Calculated properties

At the r2SCAN+rVV10 level, antipolar orthorhombic (Pbca) ZrO2 with Ce on 12.5% of the cation sites, with the dopants filling adjacent cation planes in turn, normal to the polar phase's b axis (stress-free, Zr28Ce4O64 cell) (remark: not checked against measurements) shows a total energy relative to the ferroelectric orthorhombic phase (Pca21) of -6.4 meV per formula unit. According to HSE06 on r2SCAN+rVV10 geometries, antipolar orthorhombic (Pbca) HfO2 doped with 9.38 cat.% Co, charge-compensated by oxygen vacancies on 4.69% of the O sites (zero external stress, random alloy modelled by one Hf29Co3O61 SQS) (remark: not checked against measurements) has a total energy relative to the ferroelectric orthorhombic phase (Pca21) of -9.4 meV per formula unit. According to GGA-PBEsol, P42/nmc-phase HfO2 with 12.5% Ce on the cation sublattice, dopants filling neighbouring cation planes one by one, the planes normal to the b axis of the polar phase (fully relaxed Hf28Ce4O64 supercell) (remark: the same calculation in r2SCAN+rVV10 missed its lab check) has a total energy relative to the ferroelectric orthorhombic phase (Pca21) of 44.9 meV per formula unit. At the GGA-PBEsol level, tetragonal (P42/nmc) Hf0.5Zr0.5O2 with Yb on 18.8% of the cation sites and compensating vacancies on 4.69% of the O sites (stress-free, one quasi-random Hf13Zr13Yb6O61 cell) (remark: the same calculation in r2SCAN+rVV10 missed its lab check; the polar phase is strongly distorted; nearer to cubic than to tetragonal) shows a total energy relative to the ferroelectric orthorhombic phase (Pca21) of -45.8 meV per formula unit. According to GGA-PBEsol, antipolar o-HfO2 (Pbca) with 9.38% anion-site N doping compensated by V_O on 4.69% of O sites (fully relaxed Hf32O55N6 supercell) (remark: not checked against measurements) has a total energy relative to the ferroelectric orthorhombic phase (Pca21) of -7.2 meV per formula unit. At the GGA-PBEsol level, yttrium and tantalum co-doped ZrO2, monoclinic P21/c polymorph, 12.5% and 12.5% of cation sites respectively (zero external stress, random alloy modelled by one Zr24Y4Ta4O64 SQS) (remark: not checked against measurements) shows a total energy relative to the ferroelectric orthorhombic phase (Pca21) of -36.7 meV per formula unit. At the r2SCAN+rVV10 level, charge-compensated Mg-doped Hf0.5Zr0.5O2, space group Pbcn (No. 60), 3.12% cation-site doping, 1.56% of O sites vacant (zero external stress, random alloy modelled by one Zr16Hf15MgO63 SQS) (remark: not checked against measurements) shows a total energy relative to the ferroelectric orthorhombic phase (Pca21) of 100.7 meV per formula unit. According to HSE06 on r2SCAN+rVV10 geometries, oxygen-deficient antipolar Pbca HfO2 with cation fractions of 12.5% Gd and 6.25% Ge compensated by vacancies at 3.12% of the oxygen positions (zero external stress, random alloy modelled by one Hf26Gd4Ge2O62 SQS) (remark: not checked against measurements; a more distorted form of the stress-free antipolar phase is lower) has a total energy relative to the ferroelectric orthorhombic phase (Pca21) of 12.5 meV per formula unit. At the r²SCAN level, lanthanum and niobium co-doped ZrO2, monoclinic P21/c polymorph, 6.25% and 6.25% of cation sites respectively (zero external stress, random alloy modelled by one Zr28La2Nb2O64 SQS) (remark: not checked against measurements) shows a total energy relative to the ferroelectric orthorhombic phase (Pca21) of -30.4 meV per formula unit. According to r²SCAN, tetragonal P42/nmc ZrO2 co-doped with Sc on 3.12% of cation sites and F on 1.56% of anion sites (zero external stress, random alloy modelled by one Zr31ScO63F SQS) (remark: the same calculation in r2SCAN+rVV10 missed its lab check) has a total energy relative to the ferroelectric orthorhombic phase (Pca21) of 35.7 meV per formula unit. According to r2SCAN+rVV10, antipolar orthorhombic (Pbca) Hf0.5Zr0.5O2 doped with 18.8 cat.% Sb, charge-compensated by oxygen vacancies on 4.69% of the O sites (zero external stress, random alloy modelled by one Hf13Zr13Sb6O61 SQS) (remark: not checked against measurements; the antipolar phase is strongly distorted) has a total energy relative to the ferroelectric orthorhombic phase (Pca21) of 13.1 meV per formula unit. At the GGA-PBEsol level, m-phase ZrO2 (P21/c), Y dopant at 6.25% of cation sites, O vacancies at 1.56% (charge-compensating) and 1.56% (uncompensated) of O sites (zero external stress, random alloy modelled by one Zr30Y2O62 SQS) (remark: not checked against measurements) shows a total energy relative to the ferroelectric orthorhombic phase (Pca21) of -38.2 meV per formula unit. According to GGA-PBEsol, antipolar orthorhombic (Pbca) HfO2 with Sc on 6.25% of the cation sites and Nb on 6.25% of the cation sites (stress-free, one quasi-random Hf28Sc2Nb2O64 cell) (remark: not checked against measurements) has a total energy relative to the ferroelectric orthorhombic phase (Pca21) of -14.0 meV per formula unit. According to GGA-PBEsol, t-phase ZrO2 (space group P42/nmc) with 12.5 cation% La and 12.5 cation% Ta (zero external stress, random alloy modelled by one Zr24La4Ta4O64 SQS) (remark: the same calculation in r2SCAN+rVV10 missed its lab check; the polar phase is strongly distorted) has a total energy relative to the ferroelectric orthorhombic phase (Pca21) of -34.8 meV per formula unit. According to r²SCAN, 3.12 cat.% La + 3.12 cat.% Al co-doped tetragonal Hf0.5Zr0.5O2 (P42/nmc) with compensating O vacancies on 1.56% of O sites (zero external stress, random alloy modelled by one Hf15Zr15LaAlO63 SQS) (remark: the same calculation in r2SCAN+rVV10 missed its lab check; the tetragonal cell is distorted, and is tetragonal only on average) has a total energy relative to the ferroelectric orthorhombic phase (Pca21) of 6.5 meV per formula unit. According to HSE06 on r2SCAN+rVV10 geometries, HfO2 with the monoclinic P21/c structure, Al acceptors on 12.5% of the cation sublattice, O-site vacancies (3.12%) providing charge compensation (zero external stress, random alloy modelled by one Hf28Al4O62 SQS) (remark: not checked against measurements; a more distorted form of the stress-free polar phase is lower) has a total energy relative to the ferroelectric orthorhombic phase (Pca21) of -61.2 meV per formula unit. At the HSE06 on r2SCAN+rVV10 geometries level, 6.25 cat.% Si-doped tetragonal HfO2 (P42/nmc) with 1.56% uncompensated O vacancies per O site (zero external stress, random alloy modelled by one Hf30Si2O63 SQS) (remark: the same calculation in r2SCAN+rVV10 missed its lab check; the tetragonal cell is distorted, and is tetragonal only on average) shows a total energy relative to the ferroelectric orthorhombic phase (Pca21) of -9.8 meV per formula unit. At the r2SCAN+rVV10 level, HfO2 with the monoclinic P21/c structure, Cd acceptors on 3.12% of the cation sublattice, O-site vacancies (1.56%) providing charge compensation (zero external stress, random alloy modelled by one Hf31CdO63 SQS) (remark: not checked against measurements) shows a total energy relative to the ferroelectric orthorhombic phase (Pca21) of -42.4 meV per formula unit. According to GGA-PBEsol, t-phase Hf0.5Zr0.5O2 (P42/nmc) with 6.25% Gd (cation-site basis) and 1.56% compensating O vacancies (O-site basis) (zero external stress, random alloy modelled by one Hf15Zr15Gd2O63 SQS) (remark: the same calculation in r2SCAN+rVV10 missed its lab check) has a total energy relative to the ferroelectric orthorhombic phase (Pca21) of 14.7 meV per formula unit. According to r2SCAN+rVV10, P21/c monoclinic Hf0.5Zr0.5O2 with 6.25% Al and 3.12% Si cation-site substitution and 1.56% compensating O-site vacancies (zero external stress, random alloy modelled by one Zr15Hf14Al2SiO63 SQS) (remark: not checked against measurements; the polar phase is strongly distorted) has a total energy relative to the ferroelectric orthorhombic phase (Pca21) of -25.3 meV per formula unit. According to GGA-PBEsol, oxygen-deficient antipolar Pbca Hf0.5Zr0.5O2 with cation fractions of 12.5% La and 6.25% Ce compensated by vacancies at 3.12% of the oxygen positions (zero external stress, random alloy modelled by one Hf13Zr13La4Ce2O62 SQS) (remark: not checked against measurements; the polar phase is strongly distorted; the antipolar phase is strongly distorted) has a total energy relative to the ferroelectric orthorhombic phase (Pca21) of 4.5 meV per formula unit. According to HSE06 on r2SCAN+rVV10 geometries, tetragonal (P42/nmc) Hf0.5Zr0.5O2 with La on 6.25% of the cation sites, Ti on 3.12% of the cation sites and compensating vacancies on 1.56% of the O sites (stress-free, one quasi-random Zr15Hf14La2TiO63 cell) (remark: the same calculation in r2SCAN+rVV10 missed its lab check) has a total energy relative to the ferroelectric orthorhombic phase (Pca21) of 1.7 meV per formula unit. At the GGA-PBEsol level, monoclinic (P21/c) HfO2 with Mn on 3.12% of the cation sites and compensating vacancies on 1.56% of the O sites (stress-free, one quasi-random Hf31MnO63 cell) (remark: not checked against measurements) shows a total energy relative to the ferroelectric orthorhombic phase (Pca21) of -59.5 meV per formula unit. At the DFT-LDA level, HfO2 with the monoclinic P21/c structure, La acceptors on 18.8% of the cation sublattice, O-site vacancies (4.69%) providing charge compensation (zero external stress, random alloy modelled by one Hf26La6O61 SQS) (remark: not checked against measurements; the polar phase is strongly distorted) shows a total energy relative to the ferroelectric orthorhombic phase (Pca21) of 21.7 meV per formula unit. At the GGA-PBEsol level, t-phase Hf0.5Zr0.5O2 (space group P42/nmc) with 6.25 cation% Ga and 6.25 cation% Ta (zero external stress, random alloy modelled by one Hf14Zr14Ga2Ta2O64 SQS) (remark: the same calculation in r2SCAN+rVV10 missed its lab check; the tetragonal cell has distorted in this method) shows a total energy relative to the ferroelectric orthorhombic phase (Pca21) of 20.0 meV per formula unit. At the GGA-PBEsol level, antipolar orthorhombic Pbca Hf0.25Zr0.75O2 with 3.12% uncompensated O vacancies on the O sites (zero external stress, random alloy modelled by one Zr24Hf8O62 SQS) (remark: not checked against measurements) shows a total energy relative to the ferroelectric orthorhombic phase (Pca21) of -15.3 meV per formula unit. At the r2SCAN+rVV10 level, Y/Ta-codoped Hf0.5Zr0.5O2 in the antipolar Pbca phase, 12.5 cation% Y and 12.5 cation% Ta (zero external stress, random alloy modelled by one Hf12Zr12Y4Ta4O64 SQS) (remark: not checked against measurements) shows a total energy relative to the ferroelectric orthorhombic phase (Pca21) of -14.7 meV per formula unit. According to GGA-PBEsol, t-phase HfO2 (P42/nmc) with 3.12% Ni (cation-site basis) and 1.56% compensating O vacancies (O-site basis) (zero external stress, random alloy modelled by one Hf31NiO63 SQS) (remark: the same calculation in r2SCAN+rVV10 missed its lab check; the tetragonal cell is distorted, and is tetragonal only on average) has a total energy relative to the ferroelectric orthorhombic phase (Pca21) of 55.1 meV per formula unit. At the GGA-PBEsol level, Hf0.5Zr0.5O2 with the monoclinic P21/c structure, Sr acceptors on 3.12% of the cation sublattice, O-site vacancies (1.56%) providing charge compensation (zero external stress, random alloy modelled by one Zr16Hf15SrO63 SQS) (remark: not checked against measurements) shows a total energy relative to the ferroelectric orthorhombic phase (Pca21) of -42.2 meV per formula unit. According to HSE06 on r2SCAN+rVV10 geometries, In/Nb-codoped HfO2 in the antipolar Pbca phase, 12.5 cation% In and 12.5 cation% Nb (zero external stress, random alloy modelled by one Hf24In4Nb4O64 SQS) (remark: not checked against measurements) has a total energy relative to the ferroelectric orthorhombic phase (Pca21) of -7.6 meV per formula unit. At the r2SCAN+rVV10 level, antipolar orthorhombic (Pbca) HfO2 doped with 18.8 cat.% Sc, charge-compensated by oxygen vacancies on 4.69% of the O sites (zero external stress, random alloy modelled by one Hf26Sc6O61 SQS) (remark: not checked against measurements; the polar phase is strongly distorted; a more distorted form of the stress-free polar phase is lower) shows a total energy relative to the ferroelectric orthorhombic phase (Pca21) of -13.3 meV per formula unit. According to GGA-PBEsol, Gd/Nb-codoped HfO2 in the antipolar Pbca phase, 12.5 cation% Gd and 12.5 cation% Nb (zero external stress, random alloy modelled by one Hf24Gd4Nb4O64 SQS) (remark: not checked against measurements) has a total energy relative to the ferroelectric orthorhombic phase (Pca21) of -10.6 meV per formula unit.